Calculated properties

* BiSb3SeTe5 (space group Cm): HSEsol calculated occupied-unoccupied gap 0.178 eV